Calculated properties

1. monoclinic Al8 Au1 Ca1 Cu3 (space group No. 12): MACE-MPA-0 (machine-learned potential) G_VRH 48.85 GPa, VRH Young's modulus 126.2 GPa, maximum zone-centre vibrational frequency of the computational cell 351.0 cm⁻¹, Hill-averaged Poisson ratio 0.292, longitudinal sound velocity vl (polycrystalline) 5.708 km/s, transverse sound velocity vt of the polycrystalline aggregate 3.093 km/s
2. InCrO3 (space group R-3): SevenNet-0 (machine-learned potential) G_VRH 60.26 GPa, VRH Young's modulus 162.7 GPa, C11 276.2 GPa, C12 162.8 GPa, C13 132.3 GPa, C33 231.0 GPa
3. orthorhombic Cd2 Mg1 S1 Se2 (space group No. 71): PBEsol G_VRH 37.31 GPa, VRH Young's modulus 95.76 GPa, Hill-averaged Poisson ratio 0.283, longitudinal sound velocity vl (polycrystalline) 4.604 km/s, transverse sound velocity vt of the polycrystalline aggregate 2.532 km/s, Debye temperature from elastic constants 305.1 K
4. tetragonal Cs2 Ga3 (space group No. 139): PBEsol G_VRH 16.01 GPa, VRH Young's modulus 38.02 GPa, C11 53.26 GPa, C12 -1.45 GPa, C13 13.24 GPa, C33 28.03 GPa
5. tetragonal Pb1 Pd2 Sc2 (space group No. 127): PET-OMat-S (machine-learned potential) G_VRH 36.66 GPa, VRH Young's modulus 97.16 GPa, C11 147.4 GPa, C12 81.11 GPa, C13 60.13 GPa, C33 139.3 GPa
6. orthorhombic Co2 Ni3 Pd2 (space group No. 44): SevenNet-0 (machine-learned potential) G_VRH 56.61 GPa, VRH Young's modulus 154.8 GPa, Hill-averaged Poisson ratio 0.367, longitudinal sound velocity vl (polycrystalline) 5.256 km/s, transverse sound velocity vt of the polycrystalline aggregate 2.409 km/s, Debye temperature from elastic constants 349.9 K
7. ZrNiSi2 (space group Cmcm): SevenNet-l3i5 (machine-learned potential) G_VRH 47.54 GPa, VRH Young's modulus 129.6 GPa, Hill-averaged Poisson ratio 0.363, longitudinal sound velocity vl (polycrystalline) 6.163 km/s, transverse sound velocity vt of the polycrystalline aggregate 2.857 km/s, Debye temperature from elastic constants 391.2 K
8. rhombohedral Ga1 In2 Sr4 (space group No. 166): PET-MAD-S 1.6 (machine-learned potential) G_VRH 20.11 GPa, VRH Young's modulus 47.71 GPa, C11 53.01 GPa, C12 13.38 GPa, C13 9.72 GPa, C33 56.53 GPa
9. tetragonal F5 Na1 O1 Rb2 Zr1 (space group No. 107): SevenNet-l3i5+D3(BJ) (machine-learned potential) G_VRH 21.77 GPa, VRH Young's modulus 55.10 GPa, C11 66.84 GPa, C12 29.58 GPa, C13 23.90 GPa, C33 64.19 GPa
10. orthorhombic Mo6 Nb1 Ta5 (space group No. 71): PET-OMat-S (machine-learned potential) G_VRH 58.65 GPa, VRH Young's modulus 161.6 GPa, Hill-averaged Poisson ratio 0.378, longitudinal sound velocity vl (polycrystalline) 4.807 km/s, transverse sound velocity vt of the polycrystalline aggregate 2.131 km/s, Debye temperature from elastic constants 279.3 K
11. tetragonal Al1 Au1 Ta2 (space group No. 123): MACE-MPA-0 (machine-learned potential) G_VRH 62.22 GPa, VRH Young's modulus 167.6 GPa, C11 301.1 GPa, C12 123.3 GPa, C13 142.4 GPa, C33 229.5 GPa
12. monoclinic Co1 O4 V1 (space group No. 12): PET-OMat-S (machine-learned potential) G_VRH 77.13 GPa, VRH Young's modulus 198.9 GPa, Hill-averaged Poisson ratio 0.290, longitudinal sound velocity vl (polycrystalline) 7.718 km/s, transverse sound velocity vt of the polycrystalline aggregate 4.199 km/s, Debye temperature from elastic constants 627.0 K
13. triclinic As3 Cd2 P1 Pb1 Sn1 (space group No. 1): r2SCAN G_VRH 24.35 GPa, VRH Young's modulus 63.50 GPa, alloy formation enthalpy from the C2 parent compounds Cd₂Sn₂PAs₃ and Cd₂Pb₂PAs₃ 0.273 meV/atom, Hill-averaged Poisson ratio 0.304, longitudinal sound velocity vl (polycrystalline) 3.832 km/s, transverse sound velocity vt of the polycrystalline aggregate 2.034 km/s
14. cubic Al1 N4 Sc3 (space group No. 215): PET-OMat-S (machine-learned potential) G_VRH 54.10 GPa, VRH Young's modulus 144.5 GPa, alloy formation enthalpy from the F4̄3m parent compounds AlN and ScN 69.58 meV/atom, Hill-averaged Poisson ratio 0.336, longitudinal sound velocity vl (polycrystalline) 8.110 km/s, transverse sound velocity vt of the polycrystalline aggregate 4.034 km/s
15. triclinic Cd4 S3 Se2 Zn1 (space group No. 1): PET-OMat-S (machine-learned potential) G_VRH 19.17 GPa, VRH Young's modulus 51.16 GPa, maximum zone-centre vibrational frequency of the computational cell 277.9 cm⁻¹, alloy formation enthalpy from the I4̄ parent compounds Cd₄ZnS₅ and Cd₄ZnSe₅ 3.896 meV/atom, Hill-averaged Poisson ratio 0.335, longitudinal sound velocity vl (polycrystalline) 3.978 km/s
16. tetragonal Co2 Ni3 (space group No. 139): EAM (force field) G_VRH 76.35 GPa, VRH Young's modulus 200.7 GPa, C11 310.2 GPa, C12 79.04 GPa, C13 152.2 GPa, C33 232.9 GPa [experiment: Co0.4Ni0.6 (alloy, Fm-3m): Young's modulus 199.07 GPa (film, electrodeposited)]
17. orthorhombic Bi1 K1 O5 Sr2 (space group No. 71): PBEsol G_VRH 40.05 GPa, VRH Young's modulus 103.8 GPa, Hill-averaged Poisson ratio 0.296, longitudinal sound velocity vl (polycrystalline) 5.007 km/s, transverse sound velocity vt of the polycrystalline aggregate 2.694 km/s, Debye temperature from elastic constants 349.4 K
18. rhombohedral Al1 As3 Ga4 Sb2 (space group No. 160): PBEsol G_VRH 33.78 GPa, VRH Young's modulus 85.37 GPa, C11 108.2 GPa, C12 38.89 GPa, C13 31.31 GPa, C33 122.0 GPa
19. tetragonal As1 Ga1 Sn2 (space group No. 122): SevenNet-l3i5 (machine-learned potential) G_VRH 6.85 GPa, VRH Young's modulus 19.35 GPa, C11 47.47 GPa, C12 31.92 GPa, C13 32.04 GPa, C33 48.93 GPa
20. tetragonal Nb1 Ta8 (space group No. 139): MACE-MPA-0 (machine-learned potential) G_VRH 31.80 GPa, VRH Young's modulus 90.50 GPa, C11 239.0 GPa, C12 175.4 GPa, C13 174.7 GPa, C33 236.5 GPa
21. tetragonal Cr4 V5 Zn1 (space group No. 123): MACE-MPA-0 (machine-learned potential) G_VRH 74.41 GPa, VRH Young's modulus 198.6 GPa, C11 359.9 GPa, C12 128.2 GPa, C13 135.2 GPa, C33 289.6 GPa
22. tetragonal Co2 P2 Zr1 (space group No. 139): MACE-MPA-0 (machine-learned potential) G_VRH 79.00 GPa, VRH Young's modulus 209.4 GPa, C11 335.1 GPa, C12 98.18 GPa, C13 150.2 GPa, C33 341.2 GPa
23. tetragonal Al3 Cu2 Ni1 (space group No. 123): PET-OMat-S (machine-learned potential) G_VRH 41.38 GPa, VRH Young's modulus 112.4 GPa, C11 148.3 GPa, C12 125.2 GPa, C13 123.0 GPa, C33 152.0 GPa
24. orthorhombic C1 Si13 (space group No. 44): PBEsol G_VRH 64.92 GPa, VRH Young's modulus 159.9 GPa, Hill-averaged Poisson ratio 0.232, calculated Vickers hardness (empirical relation) 9.802 GPa
25. tetragonal Cu5 Ta1 (space group No. 123): PET-OMat-S (machine-learned potential) G_VRH 45.45 GPa, VRH Young's modulus 123.6 GPa, C11 211.6 GPa, C12 117.7 GPa, C13 134.9 GPa, C33 148.6 GPa
26. rhombohedral Al3 Bi1 Ga1 P3 (space group No. 160): HSE06 G_VRH 43.62 GPa, VRH Young's modulus 109.6 GPa, C11 139.8 GPa, C12 45.60 GPa, C13 38.82 GPa, C33 148.1 GPa
27. tetragonal Al1 Li1 S2 (space group No. 122): WC G_VRH 19.84 GPa, VRH Young's modulus 52.17 GPa, C11 67.22 GPa, C12 30.39 GPa, C13 42.21 GPa, C33 58.53 GPa
28. Zn2CdHgTe3Se (space group Cm): SevenNet-0+D3(BJ) (machine-learned potential) G_VRH 11.20 GPa, VRH Young's modulus 31.11 GPa, maximum zone-centre vibrational frequency of the computational cell 182.0 cm⁻¹, alloy formation enthalpy from the I4̄2m parent compounds Zn₂CdHgSe₄ and Zn₂CdHgTe₄ 7.080 meV/atom, Hill-averaged Poisson ratio 0.389, longitudinal sound velocity vl (polycrystalline) 3.136 km/s
29. tetragonal Fe1 In3 (space group No. 136): PET-OMat-S (machine-learned potential) G_VRH 39.82 GPa, VRH Young's modulus 101.8 GPa, C11 123.0 GPa, C12 51.49 GPa, C13 59.99 GPa, C33 99.41 GPa
30. cubic B3 N6 Na1 Sr4 (space group No. 229): PET-OMAD-S (machine-learned potential) G_VRH 42.61 GPa, VRH Young's modulus 106.9 GPa, C11 162.1 GPa, C12 27.81 GPa, C44 31.17 GPa, Hill-averaged Poisson ratio 0.254
31. monoclinic Cd3 Pb1 S2 Se2 (space group No. 8): HSE06 G_VRH 10.28 GPa, VRH Young's modulus 27.81 GPa, alloy formation enthalpy from the Cm parent compounds PbCd₃S₄ and PbCd₃Se₄ -11.94 meV/atom, Hill-averaged Poisson ratio 0.352, longitudinal sound velocity vl (polycrystalline) 2.834 km/s, transverse sound velocity vt of the polycrystalline aggregate 1.355 km/s
32. monoclinic Ge3 Mo1 Si1 W1 (space group No. 8): MACE-MPA-0 (machine-learned potential) G_VRH 137.1 GPa, VRH Young's modulus 328.0 GPa, Hill-averaged Poisson ratio 0.196, longitudinal sound velocity vl (polycrystalline) 6.114 km/s, transverse sound velocity vt of the polycrystalline aggregate 3.760 km/s, Debye temperature from elastic constants 500.9 K